First-principles data

theta-Al<sub>2</sub>O<sub>3</sub>, F at an interstitial site, in the lowest-lying minimum on its diffusion path | DFT-r2SCAN (remark: not checked against measurements) | relaxation volume in charge state -1 with the Fermi level at the valence band maximum 9.9 Å³ | defect relaxation volume in charge state -1 at E<sub>F</sub> = E<sub>CBM</sub> 2.7 Å³
the product complex of the gas-phase reaction HfCp2Cl2 + Si(NH2)3 → HfCp2Cl + SiCl(NH2)3, doublet; second reactant: a molecular model of a K centre, which is a threefold Si with an unpaired electron; surface modeled: silicon nitride | ωB97M-V//ωB97X-D3(BJ) (remark: not checked against measurements; strong spin-orbit coupling is left out) | H − H(separated reactants) at 298 K -112.5 kJ mol⁻¹
amorphous mixed oxide of indium, gallium and zinc in the atomic proportions 1:1:4, Zn atom (bonded to 4 O; 3.70 Å from the defect) at an O vacancy (charge +2; the missing O was bonded to 1 In, 1 Ga and 1 Zn; nearest metals Ga at 1.9 Å, In at 2.1 Å, Zn at 2.3 Å, Zn at 3.2 Å and Zn at 3.3 Å) | LAK on r²SCAN geometries (remark: such values missed their lab check; a learned potential made the glass; includes a lasting rearrangement of the glass) | nuclear quadrupole coupling constant C_Q of ⁶⁷Zn 24.1 MHz
the gas-phase dissociation Mn(O2CH)⁺ → Mn⁺ + O2CH | ωB97M-V//ωB97X-D3(BJ) (remark: not checked against measurements) | fragmentation energy at 0 K 3.97 eV